formula & symmetry & system & functional & remark & E_surf [J/m2] \\
\hline
orthorhombic Ga2Ru & Fddd & (001) surface plane, film 10.8 angstroms in thickness & r2SCAN+D3(BJ)-ATM & - & 2.02 \\
orthorhombic Co3FeGe & Cmcm & (001) surface plane, film 7.9 angstroms in thickness & SevenNet-l3i5 (machine-learned potential) & - & 1.85 \\
monoclinic Li2MnO6Te & C2 & (100) surface plane, film 7.1 angstroms in thickness & SevenNet-0+D3(BJ) (machine-learned potential) & - & 1.28 \\
Cd2OSe & Cmc21 & (100) surface, 7.5 Å film & MACE-MPA-0 (machine-learned potential) & - & 0.27 \\
tetragonal Al2SeSi & I-42d & (110) surface plane, film 6.0 angstroms in thickness & r2SCAN+D3(BJ) & doubtful: it includes the strain energy of another functional's geometry & 0.95 \\
La2AsSb & P63/mmc & (11-20) surface, 4.4 Å film & DFT-HSE06 & doubtful: it includes the strain energy of another functional's geometry & 0.77 \\
orthorhombic HgSSeZn & P2221 & (110) surface plane, film 4.1 angstroms in thickness & DFT-HSE06 & - & 0.17 \\
FeNiB2 & P21/m & (010) surface, 9.0 Å film & DFT-r2SCAN & doubtful: it includes the strain energy of another functional's geometry & 2.75 \\
MgZr3Pt2PdAl2 & Amm2 & (010) surface, 18.6 Å film & DFT-PBEsol & - & 2.20 \\
orthorhombic AgCu5Ni2 & Pmm2 & (110) surface plane, film 8.3 angstroms in thickness & DFT-HSE06 & doubtful: it includes the strain energy of another functional's geometry & 1.27 \\
Pt7Ga2Sn & I4/mmm & (100) surface, 8.1 Å film & PET-MAD-S 1.6 (machine-learned potential) & - & 1.67 \\
orthorhombic PdSiTi & Pnma & (110) surface plane, film 8.0 angstroms in thickness & DFT-r2SCAN & - & 2.22 \\